transition state of the gas-phase protolysis Pt(MeCp)(CH3)3 + HCl → Pt(CH3)3Cl + MeCpH, singlet path; MeCpH: 1-methylcyclopentadiene
functional: ωB97X-D3(BJ)
incipient H–C bond distance: 1.87 Å
Mayer bond index for the forming H-C bond: 0.10

transition state of the gas-phase protolysis MoH2Cp2 + HCl → MoH2CpCl + CpH, on the singlet surface
functional: ωB97X-D3(BJ)
incipient H–C bond distance: 1.13 Å
Mayer bond index for the forming H-C bond: 0.83

transition state of the gas-phase reaction Hf(N(CH3)2)3Cp + HOSiH2OSiH2OH → Hf(OSiH2OSiH2OH)(N(CH3)2)3 + CpH, singlet path; second reactant: a molecular model of a pair of neighbouring silanols; surface modeled: silica
functional: ωB97X-D3(BJ)
remark: another of the model's groups binds in the highest saddle, which may lie too low
incipient H–C bond distance: 1.43 Å
Mayer bond index for the forming H-C bond: 0.46

transition state of the gas-phase protolysis CoCp2 + HI → CoCpI + CpH, doublet path, step 2 of 2
functional: ωB97X-D3(BJ)
hydrogen–carbon distance for the bond that the reaction forms: 1.10 Å
H-C Mayer bond order (bond formed by the reaction): 0.88

transition state of the gas-phase protolysis RhCp(CO)2 + N2H4 → Rh(NH2NH)(CO)2 + CpH, on the singlet surface
functional: ωB97X-D3(BJ)
incipient H–C bond distance: 1.16 Å
Mayer bond index for the forming H-C bond: 0.76

the gas-phase addition MoO2Cl2 + CH4 → Mo(CH3O)(OH)Cl2
functional: ωB97X-D3(BJ)
H–C distance in the product (broken bond): 4.67 Å
residual H···C Mayer bond order in the product after cleavage of that bond: 0.00
d(H–O) of the new bond in the product: 0.97 Å
Mayer bond order of the product's new hydrogen–oxygen bond: 0.94
d(C–O) of the new bond in the product: 1.42 Å
Mayer bond order of the product's new carbon–oxygen bond: 0.86

transition state of the gas-phase reaction HfCpCl3 + Si(NH2)(OSiH3)3 → Hf(NHSi(OSiH3)3)Cl3 + CpH, singlet path; second reactant: a molecular model of an amino group on oxide; surface modeled: silicon oxynitride
functional: ωB97X-D3(BJ)
remark: another of the model's groups binds in the highest saddle, which may lie too low
incipient H–C bond distance: 1.34 Å
Mayer bond index for the forming H-C bond: 0.54

reactant complex of the gas-phase reaction HfCpCl3 + Si(OOH)(OSiH3)3 → Hf(OOSi(OSiH3)3)Cl3 + CpH, singlet; second reactant: a molecular model of a hydroperoxide; surface modeled: silica
functional: ωB97X-D3(BJ)
hydrogen–carbon distance for the bond that the reaction forms: 3.17 Å
H-C Mayer bond order (bond formed by the reaction): 0.00

product complex for the gas-phase protonolysis reaction Rh(CH2CHCH2)3 + CH3OH → Rh(CH2CHCH2)2(CH3O) + CH3CHCH2, in the singlet electronic state
functional: ωB97X-D3(BJ)
hydrogen–carbon distance for the bond that the reaction forms: 1.10 Å
H-C Mayer bond order (bond formed by the reaction): 0.95

transition state for the gas-phase protolysis reaction Zn(CH3)2 + HCOOH → Zn(HCOO)(CH3) + CH4, on the singlet surface
functional: ωB97X-D3(BJ)
incipient H–C bond distance: 1.46 Å
Mayer bond index for the forming H-C bond: 0.41

transition state of the gas-phase reaction Hf(MeCp)2(CH3)2 + B(OH)(OSiH3)2 → Hf(OB(OSiH3)2)(MeCp)(CH3)2 + MeCpH, singlet path; second reactant: a molecular model of boron's hydroxyl; surface modeled: silica; MeCpH: 1-methylcyclopentadiene
functional: ωB97X-D3(BJ)
incipient H–C bond distance: 1.37 Å
Mayer bond index for the forming H-C bond: 0.54

transition state of the gas-phase protolysis MnCp2 + N2H4 → Mn(NH2NH)Cp + CpH, sextet path
functional: ωB97X-D3(BJ)
incipient H–C bond distance: 1.26 Å
Mayer bond index for the forming H-C bond: 0.65

product complex in the Ni(CH2CHCH2)(SiH3) + CH3CHCH2 silylation channel of the gas-phase Ni(CH2CHCH2)2 + SiH4 reaction, in the singlet electronic state
functional: ωB97X-D3(BJ)
hydrogen–carbon distance for the bond that the reaction forms: 1.10 Å
H-C Mayer bond order (bond formed by the reaction): 0.96

the product complex of the gas-phase protolysis Co(CH2CHCH2)(CO)3 + HCl → CoCl(CO)3 + CH3CHCH2, singlet
functional: ωB97X-D3(BJ)
hydrogen–carbon distance for the bond that the reaction forms: 1.10 Å
H-C Mayer bond order (bond formed by the reaction): 0.96

the gas-phase reaction Ru(cyclo[CHCHCHCHN])(EtCp) + Si(OH)4 → Ru(cyclo[CHCHCHCHN])(OSi(OH)3) + EtCpH, second reactant: a molecular model of a silanol, in a model with no Si-H; surface modeled: silica; EtCpH: 1-ethylcyclopentadiene
functional: ωB97X-D3(BJ)
H-C bond length in the second product (bond formed by the reaction): 1.11 Å
Mayer bond order of the new H-C bond in the second product: 0.92

transition state of the gas-phase protolysis Rh(CH2CHCHCH2)Cp + HCOOH → Rh(CH2CHCHCH2)(HCOO) + CpH, on the singlet surface
functional: ωB97X-D3(BJ)
incipient H–C bond distance: 1.40 Å
Mayer bond index for the forming H-C bond: 0.46

transition state of the gas-phase protolysis WH2Cp2 + N2H4 → WH2(NH2NH)Cp + CpH, on the singlet surface
functional: ωB97X-D3(BJ)
incipient H–C bond distance: 1.35 Å
Mayer bond index for the forming H-C bond: 0.53

reactant complex of the gas-phase reaction CoCp(CO)2 + Si(OH)(NH2)3 → Co(OSi(NH2)3)(CO)2 + CpH, singlet; second reactant: a molecular model of a silanol on nitride; surface modeled: silicon nitride
functional: ωB97X-D3(BJ)
hydrogen–carbon distance for the bond that the reaction forms: 2.65 Å
H-C Mayer bond order (bond formed by the reaction): 0.00

the product complex of the gas-phase protolysis IrCp(CO)2 + HI → IrI(CO)2 + CpH, singlet
functional: ωB97X-D3(BJ)
hydrogen–carbon distance for the bond that the reaction forms: 1.10 Å
H-C Mayer bond order (bond formed by the reaction): 0.95

gas-phase reaction Al(CH3)3 + HOSiH2OSiH2OH → Al(OSiH2OSiH2OH)(CH3)2 + CH4, second reactant: a molecular model of a pair of neighbouring silanols; surface modeled: silica
functional: ωB97X-D3(BJ)
H-C bond length in the second product (bond formed by the reaction): 1.10 Å
Mayer bond order of the new H-C bond in the second product: 1.00

transition state of the gas-phase protolysis MoH2Cp2 + CH3OH → MoH2(CH3O)Cp + CpH, on the singlet surface
functional: ωB97X-D3(BJ)
incipient H–C bond distance: 1.32 Å
Mayer bond index for the forming H-C bond: 0.57

AlH(CH3)2 + SiH4 → AlH(SiH3)(CH3) + CH4 silylation transition state in the gas phase, on the singlet surface
functional: ωB97X-D3(BJ)
incipient H–C bond distance: 1.51 Å
Mayer bond index for the forming H-C bond: 0.32

reactant complex of the gas-phase reaction Hf(CH3O)(MeCp)2(CH3) + B(OH)(OSiH3)2 → Hf(OB(OSiH3)2)(CH3O)(MeCp)(CH3) + MeCpH, singlet; second reactant: a molecular model of boron's hydroxyl; surface modeled: silica; MeCpH: 1-methylcyclopentadiene
functional: ωB97X-D3(BJ)
hydrogen–carbon distance for the bond that the reaction forms: 3.58 Å
H-C Mayer bond order (bond formed by the reaction): 0.00

transition state for the gas-phase protolysis reaction Ga(CH3)3 + N2H4 → Ga(NH2NH)(CH3)2 + CH4, on the singlet surface
functional: ωB97X-D3(BJ)
incipient H–C bond distance: 1.42 Å
Mayer bond index for the forming H-C bond: 0.48

transition state of the gas-phase protolysis Ru(C2H5)Cp(CO)2 + HCOOH → Ru(HCOO)Cp(CO)2 + C2H6, step 1 of 2 on the singlet surface
functional: ωB97X-D3(BJ)
hydrogen–carbon distance for the bond that the reaction forms: 1.29 Å
H-C Mayer bond order (bond formed by the reaction): 0.44

the reactant complex of the gas-phase protolysis IrCp(CO)2 + HCOOH → Ir(HCOO)(CO)2 + CpH, singlet
functional: ωB97X-D3(BJ)
hydrogen–carbon distance for the bond that the reaction forms: 3.07 Å
H-C Mayer bond order (bond formed by the reaction): 0.02

the gas-phase reaction Hf(CH3)2Cp2 + Si(NH2)4 → Hf(NHSi(NH2)3)(CH3)2Cp + CpH, second reactant: a molecular model of an amino group; surface modeled: silicon nitride
functional: ωB97X-D3(BJ)
H-C bond length in the second product (bond formed by the reaction): 1.11 Å
Mayer bond order of the new H-C bond in the second product: 0.92

reactant complex of the gas-phase reaction Hf(CH3O)(MeCp)2(CH3) + SiH3NHSiH3 → Hf(N(SiH3)2)(CH3O)(MeCp)2 + CH4, singlet; second reactant: a molecular model of an imide bridge; surface modeled: silicon nitride
functional: ωB97X-D3(BJ)
hydrogen–carbon distance for the bond that the reaction forms: 2.93 Å
H-C Mayer bond order (bond formed by the reaction): 0.00

transition state of the gas-phase protolysis Ru(EtCp)(dmpd) + HCOOH → Ru(EtCp)(HCOO) + Hdmpd, singlet path; Hdmpd: 2,4-dimethyl-1,3-pentadiene, dmpd: 2,4-dimethylpentadienyl
functional: ωB97X-D3(BJ)
incipient H–C bond distance: 1.59 Å
Mayer bond index for the forming H-C bond: 0.30

the gas-phase reaction Hf(CH3O)3Cp + HOSiH2OSiH2OH → Hf(OSiH2OSiH2OH)(CH3O)3 + CpH, second reactant: a molecular model of a pair of neighbouring silanols; surface modeled: silica
functional: ωB97X-D3(BJ)
H-C bond length in the second product (bond formed by the reaction): 1.11 Å
Mayer bond order of the new H-C bond in the second product: 0.92

the transition state of the gas-phase protolysis RhCp(CO)2 + CH3OH → Rh(CH3O)(CO)2 + CpH, singlet path
functional: ωB97X-D3(BJ)
incipient H–C bond distance: 1.25 Å
Mayer bond index for the forming H-C bond: 0.64

the reactant complex of the gas-phase protolysis Al(CH3)3 + HCOOH → Al(HCOO)(CH3)2 + CH4, singlet
functional: ωB97X-D3(BJ)
hydrogen–carbon distance for the bond that the reaction forms: 1.92 Å
H-C Mayer bond order (bond formed by the reaction): 0.14